Q: What does DFT-r2SCAN give for Pd8AgSb2 (Immm)?
A: The mean Bader basin volume (Pd) is 16.7 Å³, the mean Bader basin volume (Ag) is 15.4 Å³ and the mean Bader basin volume (Sb) is 16.8 Å³.

Task: estimate the DFT-r2SCAN result for InMo2O7F (P2/c).
Answer: mean Bader basin volume (In) 10.9 Å³, mean Bader basin volume (Mo) 9.3 Å³, mean Bader basin volume (O) 14.4 Å³ and mean Bader basin volume (F) 16.0 Å³